Task: estimate the r2SCAN result for an H atom (of a hydroxyl; nearest O at 0.977 and 2.07 Å; its O has In at 2.07 Å (which has 6 O), In at 2.11 Å (6 O)) at an O vacancy holding two H (charge +2; as one H on metal and a hydroxyl; the missing O was bonded to 2 Ga and 2 Zn; nearest metals Ga at 1.8 Å, Ga at 1.9 Å, Zn at 2.6 Å, Zn at 3.4 Å and Zn at 3.6 Å) in reduced-density amorphous InGaZnO$_{4}$ (ρ = 5.24 g cm⁻³) (remark: such values missed their lab check, which had only other elements; a learned potential made the glass; includes a lasting rearrangement of the glass).
Answer: C_Q(²H) 0.258 MHz and asymmetry parameter η of the electric field gradient tensor 0.08